Calculated properties

Compound	Space group	System	Functional	Result
tetragonal Ti2Ru3Ni2Al3	P4mm, #99	-	vdW-DF3-opt1	DOS within ~0.4 eV of E_F 0.416 states/eV per atom
tetragonal Y4Ag3Zn	P4/mmm, #123	Ga-for-Zn substitution (Ga_Zn), 1 out of 4	HSE12s	DOS within ~0.4 eV of E_F 0.621 states/eV per atom
CaGa4	I4/mmm	La substituting for Ca, 1 in 9	r2SCAN+SOC	DOS within ~0.4 eV of E_F 0.216 states/eV per atom
tetragonal Zr2Pt3NiSi4	P-4m2, #115	-	DFT (r2SCAN)	DOS within ~0.4 eV of E_F 0.349 states/eV per atom
tetragonal Ti3Pd5	P4/mmm, #123	Cd-for-Ti substitution (Cd_Ti) (next to 9 Pd and 5 Ti), dopant: Cd, 8.33%	DFT-PBEsol	DOS within ~0.4 eV of E_F 0.680 states/eV per atom
tetragonal Mg3Pt2Au	P4/mmm, #123	-	rev-vdW-DF2	DOS within ~0.4 eV of E_F 0.259 states/eV per atom
TaNb7N4	P3m1	C substituting for N (site 2 of 4), 1 in 16	DFT-PBEsol	DOS within ~0.4 eV of E_F 0.402 states/eV per atom
tetragonal CoPt4Ni4	I4/mmm, #139	Fe-for-Ni substitution (Fe_Ni), 1 out of 12	OFR2	DOS within ~0.4 eV of E_F 1.186 states/eV per atom; spin polarization P close to the Fermi level -48.35 %; total magnetic moment per cell 21.37 μ_B; highest spin magnetic moment among all atomic sites 3.106 μ_B
FePtNi2	P4/mmm	-	r2SCAN+rVV10	DOS within ~0.4 eV of E_F 0.603 states/eV per atom; spin polarization P close to the Fermi level -60.19 %; highest spin magnetic moment among all atomic sites 3.376 μ_B
Pt5PbSi	P4/mmm	neutral Pt-on-Si antisite, 28-atom cell	DFT (LDA)	DOS within ~0.4 eV of E_F 0.547 states/eV per atom
orthorhombic Nb5Ir7	Pmm2, #25	-	GAM	DOS within ~0.4 eV of E_F 0.846 states/eV per atom
trigonal Ti3S5Te	P3m1, #156	-	MS0	DOS within ~0.4 eV of E_F 0.318 states/eV per atom